First-principles data

Within DFT-LDA, Sb substituting for Te (site 3 of 3) in Mo2SeTe3 [P3m1] (1 in 12) is found to have a calculated max. energy gap near EF of 0.508 eV and a calculated E_gap (HOMO-LUMO) of 0.000 eV.
Substitutional Cl on the O site (site 1 of 2) in ScBi2FeO6 [R3, rhombohedral] (16.7% Cl) was studied in mBJ (remark: not the ground state), where its net magnetic moment of the simulation cell (spin only) equals 4 μB and its maximum site-projected spin moment equals 3.680 μB.